| formula | method | work of separation [J/m²] | shortest distance across [Å] | interface dipole [eV] |
|---|---|---|---|---|
| P-43m Cu3VSe4(110) on P63/mmc WS2(0001) | r2SCAN+rVV10 | 0.401 | 2.20 | 0.388 |